First-principles data

According to DFT (PBEsol), trigonal HfN₃Zr₂ [P-3m1, no. 164] has a density of electronic states g(E) within roughly 0.4 eV on either side of the Fermi level of 0.309 states/eV per atom, a modulus of rigidity (Hill average) of 164.7 GPa, a Young's modulus (Voigt–Reuss–Hill average) of 411.4 GPa, a second-order elastic constant C11 of 483.3 GPa, a second-order elastic constant C12 of 149.9 GPa and a second-order elastic constant C13 of 187.7 GPa.